First-principles data

We ran r²SCAN on La2Ni3Si in P63/mmc and found that its colour CIELAB (L*) is 81, its colour CIELAB (a*) is -1, its colour CIELAB (b*) is 1 and its colour CIELAB (C*) is 2.
When FLi2O2Sc in Pmmn is calculated with r²SCAN, the mean Bader basin volume (Li) is 3.0 Å³, the mean Bader basin volume (Sc) is 8.1 Å³, the mean Bader basin volume (O) is 14.3 Å³ and the mean Bader basin volume (F) is 14.6 Å³.
We ran r²SCAN+U+rVV10 on FeI4Zn in I-4 and found that its theoretical least direct gap is 2.47 eV and its theoretical band gap with spin-orbit coupling is 2.24 eV.
We ran r²SCAN on SmIr2Si2 in I4/mmm and found that its resistivity times mean free path along worst axis is 20.4 ×10⁻¹⁶ Ω m².
We ran r²SCAN+rVV10 on Zr3Sn2Se8 in C2/m and found that its distance to the next valence band is 0.55 eV.
When Cu2Se2Sr in Fddd is calculated with r²SCAN, the volume is 21.5 Å³ per atom.
When AlLa6Sb2 in P-62m is calculated with r²SCAN+rVV10, the quadrupole coupling size (Sb) is 34.9 MHz and the highest NQR line (Sb) is 10.5 MHz.
We ran HSE on BiIn2O6Sr in R3 and found that its sizes of the largest moments within atomic spheres (O) is 0.19 μB and its sizes of the largest moments within atomic spheres (Bi) is 0.11 μB.
We ran r²SCAN on CaLa5Pt6 in Immm and found that its plasma frequency is 4.41 eV, its rms Fermi velocity is 5.83 ×10⁵ m/s, its resistivity times mean free path is 15.5 ×10⁻¹⁶ Ω m², its lowest plasma frequency is 3.96 eV, its highest plasma frequency is 4.76 eV and its resistivity times mean free path along best axis is 13.4 ×10⁻¹⁶ Ω m².
When IrRh5Zn4 in P4/mmm is calculated with r²SCAN, the electrons per atom (filled shells, Rh 4d) is 8.6, the band centre from the Fermi level (filled shells, Rh 4d) is -2.34 eV, the electrons per atom (filled shells, Ir 5d) is 7.8, the band centre from the Fermi level (filled shells, Ir 5d) is -3.45 eV, the electrons per atom (filled shells, Zn 3d) is 10 and the band centre from the Fermi level (filled shells, Zn 3d) is -6.92 eV.
We ran r²SCAN on AsNiSe in P21/c and found that its site moments (Ni) is 0.14 μB.
When C8H4CuN4NiS4 in P42/mmc is calculated with r²SCAN+rVV10, the hydrostatic bulk modulus is 22.4 GPa.
When NbRh6Zr in P63/mmc is calculated with r²SCAN, the bulk modulus is 252 GPa.
When Pd3Se4 in Fd-3m is calculated with r²SCAN, the plasma frequency is 2.86 eV, the rms Fermi velocity is 3.77 ×10⁵ m/s and the resistivity times mean free path is 23.7 ×10⁻¹⁶ Ω m².
We ran r²SCAN+rVV10 shifted to the HSE06 gap on AgSO3F in C2/m and found that its onset of direct absorption at 1 per μm is 5.51 eV, its theoretical onset above band gap is 0.84 eV, its onset of direct absorption at 10 per μm is 7.21 eV, its direct absorption at 589 nm is 0.00 per μm and its efficiency of an ideal solar cell 0.5 μm thick by direct absorption is 0.0 %.
We ran r²SCAN+U on Bi2F8Fe in C2/m and found that its elastic constant (C44) is 26.0 GPa, its elastic constant (C55) is 47.9 GPa, its elastic constant (C66) is 12.8 GPa, its elastic constant (C15) is 3.2 GPa, its elastic constant (C25) is 33.7 GPa and its elastic constant (C35) is 27.9 GPa.